1. alpha-Al2O3 (R-3c), pair made of F replacing O and Cl replacing O, charge -1, spin 1/2, about C1 symmetry, nucleus: O with 4 Al at 1.79 to 2.02 Å, 2.67 Å from the atom with the most spin: r2SCAN on HSE06 geometries (remark: this charge is never the stable one) ¹⁷O quadrupole coupling constant 2.41 MHz, atomic spin population (Voronoi partitioning) 0.081 electrons